When AgAuNiSn (P3m1) is calculated with PBEsol+DMFT, the largest persistent d-electron local moment in the paramagnet is 0.055 μB, the maximum equal-time d-shell moment is 0.945 μB and the QP mass enhancement is 1.208.
When BaPdC2O6 (R-3m) is calculated with MACE-MPA-0 (machine-learned potential), the softest optical mode frequency at q = 0 (negative if unstable) is -105.8 cm⁻¹.
We ran PET-OMat-S (machine-learned potential) on trigonal CdPbTeO₆ (P312, No. 149) and found that its volume per atom is 13.7 Å³/atom.
When monoclinic BiSeCl (P2₁/m, No. 11) is calculated with r2SCAN+D3(BJ), the E_f is -0.77 eV per atom.